DFT results

Tl2O (R-3m) by HSE06 → HSE06 hole DOS mass 2.48 m_e, n-type DOS effective mass m_d* at the HSE06 level 0.65 m_e, valence-band N_v*K* at the HSE06 level 26.2, minimum effective mass of holes over all directions at the HSE06 level 0.26 m_e, m_h* in the heaviest direction (HSE06) 0.32 m_e, HSE06 minimum direct VB1–VB2 splitting near the VBM 0.53 eV
RhSCl (#186) by HSE06 with spin-orbit coupling where it matters, at 300 K → HSE06 hole DOS mass 4.86 m_e
hexagonal ZnIn2S4 (#164) by HSE06 → HSE06 hole DOS mass 6.91 m_e, n-type DOS effective mass m_d* at the HSE06 level 0.28 m_e, valence-band N_v*K* at the HSE06 level 2.9, minimum effective mass of holes over all directions at the HSE06 level 2.31 m_e, HSE06 minimum direct VB1–VB2 splitting near the VBM 0.04 eV, assured p-type complexity factor at the HSE06 level 0.8
Dy2Sn2O7 (Fd-3m) by HSE06 with spin-orbit coupling where it matters, at 300 K (remark: without spin-orbit coupling) → HSE06 hole DOS mass 4.24 m_e
TiSn3O6 (R3) by HSE06 → HSE06 hole DOS mass 0.50 m_e, valence-band N_v*K* at the HSE06 level 1.0, minimum effective mass of holes over all directions at the HSE06 level 0.45 m_e, m_h* in the heaviest direction (HSE06) 0.55 m_e, HSE06 minimum direct VB1–VB2 splitting near the VBM 2.44 eV, assured p-type complexity factor at the HSE06 level 1.0
TlDySe2 (#166) by HSE06 (remark: without spin-orbit coupling) → HSE06 hole DOS mass 0.28 m_e, n-type DOS effective mass m_d* at the HSE06 level 2.38 m_e, valence-band N_v*K* at the HSE06 level 1.1, minimum effective mass of holes over all directions at the HSE06 level 0.15 m_e, m_h* in the heaviest direction (HSE06) 0.41 m_e, HSE06 minimum direct VB1–VB2 splitting near the VBM 1.15 eV
ZnAlAsSe (#164) by HSE06 with spin-orbit coupling where it matters, at 300 K → HSE06 hole DOS mass 0.83 m_e
FeSbO2F2 (#15) by HSE06 with spin-orbit coupling where it matters, at 300 K (remark: without spin-orbit coupling) → HSE06 hole DOS mass 3.21 m_e
NaLiCa4Sb2O2 (P-4m2) by HSE06 with spin-orbit coupling where it matters, at 300 K → HSE06 hole DOS mass 0.55 m_e, n-type DOS effective mass m_d* at the HSE06 level 0.59 m_e
Sr3AgHClF3 (#44) by HSE06 with spin-orbit coupling where it matters, at 300 K → HSE06 hole DOS mass 1.31 m_e
Sr3AgHBrF3 (#44) by HSE06 with spin-orbit coupling where it matters, at 300 K → HSE06 hole DOS mass 1.51 m_e
CaCuO2 (P4/mmm) by HSE06 (remark: without spin-orbit coupling) → HSE06 hole DOS mass 4.59 m_e, valence-band N_v*K* at the HSE06 level 19.5, minimum effective mass of holes over all directions at the HSE06 level 0.42 m_e, HSE06 minimum direct VB1–VB2 splitting near the VBM 0.88 eV, assured p-type complexity factor at the HSE06 level 19.5, assured HSE06 hole DOS effective mass 4.59 m_e
ZrNb2WO4(AsO4)4 (I4) by HSE06 with spin-orbit coupling where it matters, at 300 K → HSE06 hole DOS mass 10.03 m_e